Simulation summary

Li<sub>4</sub>MgSeO<sub>6</sub> (No. 5) / r2SCAN shifted to the HSE06 gap / refractive index at long wavelengths 1.77 / electronic permittivity 3.12 / refractive index at 589 nm 1.79 / birefringence at long wavelengths 0.006 / birefringence at 589 nm 0.007 / Abbe number 48
Y<sub>12</sub>Pd<sub>6</sub>Al (No. 204) / DFT (r2SCAN) / field gradient Vzz (Al) 0.00 ×10²¹ V/m²
Ba2Cu2FeF12 (P-1) / r2SCAN+U / distance to the next valence band of its spin 1.21 eV
TlScSeS (R3m) / r2SCAN+rVV10 / electron density of states mass 1.4 m_e / effective density of conduction states at 300 K 4.4e+19 per cm³ / distance to the next conduction band 0.81 eV / hole mass 0.34 m_e / hole density of states mass 0.43 m_e / effective density of valence states at 300 K 7.1e+18 per cm³
Ba4BiSbO8 (Cmmm) / DFT (r2SCAN) / volume 17.7 Å³/atom
C12H8Br2CoN4 (Pnnm) / r2SCAN+rVV10 / mean Bader basin volume (Co) 10.6 Å³ / mean Bader basin volume (C) 10.7 Å³ / mean Bader basin volume (N) 18.6 Å³ / mean Bader basin volume (H) 5.8 Å³ / mean Bader basin volume (Br) 32.9 Å³
ScZrPd<sub>2</sub> (No. 123) / DFT (r2SCAN) / wavelength (dip in reflectance) 410 nm / reflectance (dip in reflectance) 27 %
Y<sub>6</sub>HfS<sub>8</sub> (No. 225) / DFT (r2SCAN) / electrons per atom (filled shells, Y 4d) 2.1 / electrons per atom (filled shells, Hf 5d) 2.9 / electrons per atom (filled shells, S 3p) 4.6 / band centre from the Fermi level (filled shells, S 3p) -5.30 eV